RuPtNi4Si6 (I-42m) / GGA-PBEsol (remark: doubtful: the cell and its end members may not have kept one structure) / energy of mixing from PtNi2Si3 and RuNi2Si3 in the P-4m2 structure: -2.466 meV/atom